Within DFT (r2SCAN), PmBiO3 [C2] is found to have a formation energy of -2.43 eV/atom.

Fe5Hf [F-43m] (transition: Curie) was studied in PBE linear response, where its Curie-Weiss temperature by linear response equals 1527 K and its magnon bandwidth by linear response equals 522 meV.

Ir3ThSi2 [Imma] was studied in DFT (r2SCAN), where its density equals 14.52 g/cm³, its cohesive energy equals 7.13 eV/atom and its states at Fermi level equals 0.22 per eV per atom.

Within DFT (r2SCAN), ThCo2Ni3 [Cmmm] is found to have a formation energy of -0.24 eV/atom.

Within DFT (r2SCAN), K4CsF5 [I4/mmm] is found to have a magnetic moment of 0.00 μB/atom.

Within r2SCAN+U, NiMn(BO3)2 [R-3] is found to have a density of 4.49 g/cm³ and an energy above competing phases of -2 meV/atom.

Within DFT (PBEsol), NbNaTe2 [P63/mmc] is found to have a density of 6.24 g/cm³.

Within DFT (r2SCAN), Pt3BrCl5 [C2] is found to have an electronic permittivity by r2SCAN of 4.92.

Within rev-vdW-DF2, TaTlBr6 [F-43m] (remark: the crystal is unstable) is found to have an energy to give off solid Br of 0.89 eV per Br atom.

ReVF6 [R-3] was studied in r2SCAN+U+rVV10, where its density equals 5.66 g/cm³ and its energy above competing phases equals 66 meV/atom.

Within r2SCAN+rVV10, SnInAgSe4 [Imma] is found to have a calculated band gap of 0.28 eV. When SnInAgSe4 (tetragonal) is measured, the band gap is 0.94 eV.

Ba2MgMoO6 [R-3m] was studied in DFT (r2SCAN), where its volume equals 13.8 Å³/atom.

Cr4Mn3LaO12 [Im-3] was studied in PBEsol+DMFT at 600 K, paramagnetic, where its largest instantaneous local moment along one axis by DMFT equals 4.01 μB, its paramagnet's largest lasting local moment along one axis by DMFT equals 3.9 μB and its gap of the paramagnet by DMFT equals 2.3 eV.

Sn5Ga2S11 [P-3m1] was studied in DFT (r2SCAN), where its magnetic moment equals 0.00 μB/atom.

GeO2 [Cmmm] was studied in an optimally tuned hybrid (PBE-based), where its tuned share of exact exchange at short range equals 31.8 % and its spread of the Wannier function that it's tuned on equals 0.82 Å².

Within r2SCAN+U, VO [P42/mmc] is found to have a largest atomic moment of 1.80 μB, a magnetisation of 0.00 T and a lead of parallel spins over the best other order of -124.1 meV per magnetic atom.